Computed values

| formula | symmetry | method | formation energy [eV per atom] |
|---|---|---|---|
| ZrGa2Al | I4/mmm | r2SCAN | -0.50 |
| Y10Mg11Ga12O44 | P-1 | r2SCAN | -2.91 |